DFT results

r2SCAN on HSE06 geometries run on monoclinic hafnia (P2₁/c, No. 14), defect pair of Hf-site In and O-site N, charge -1, spin 1/2, on the O site with 3 Hf at a mean 2.08 Å, about C1 symmetry, nucleus: In with 1 N at 2.11 Å and 5 O at 2.11 to 2.26 Å, part of the defect, 2.11 Å from the atom with the most spin (remark: this charge is never the stable one; the isotropic part lacks core polarization) finished: Fermi contact hyperfine parameter a of ¹¹⁵In = -230 MHz, anisotropic ¹¹⁵In hyperfine interaction constant b (A∥ = a + 2b) = 4.17 MHz
DFT-HSE06 run on monoclinic InGaZnO₄ (IGZO) (P2/m, No. 10), defect pair of In-site W and a vacancy on the In sublattice, Ga and Zn ordered in rows, charge -1, spin 1/2, on the In site with 6 O at a mean 2.19 Å and the In site with 6 O at a mean 2.19 Å, about C1 symmetry, nucleus: In with 6 O at 2.15 to 2.25 Å, 3.35 Å from the atom with the most spin (remark: sensitive to the k-mesh; the isotropic part lacks core polarization) finished: Fermi contact hyperfine parameter a of ¹¹⁵In = 379 MHz, anisotropic ¹¹⁵In hyperfine interaction constant b (A∥ = a + 2b) = 4.49 MHz
DD-PBE0 on HSE06 geometries run on zinc-blende InP (F-43m), In on P's site, charge +2, spin 1, about C3v symmetry, nucleus: In with 4 P at 2.55 to 2.59 Å, 6.3 Å from the atom with the most spin, mean of 3 alike (remark: the ground state is unsure; the isotropic part lacks core polarization) finished: Fermi contact hyperfine parameter a of ¹¹⁵In = 21.6 MHz, anisotropic ¹¹⁵In hyperfine interaction constant b (A∥ = a + 2b) = 3.06 MHz
DD-PBE0 on HSE06 geometries run on bixbyite In2O3 (Ia-3), Mg on In's site next to interstitial F, charge -1, spin 1/2, on the In site with 6 O at a mean 2.18 Å, about C1 symmetry, nucleus: In with 5 O at 2.12 to 2.20 Å and 1 F at 2.13 Å, 3.11 Å from the atom with the most spin (remark: a lower, rearranged state exists; the isotropic part lacks core polarization) finished: Fermi contact hyperfine parameter a of ¹¹⁵In = -15.4 MHz, anisotropic ¹¹⁵In hyperfine interaction constant b (A∥ = a + 2b) = -0.23 MHz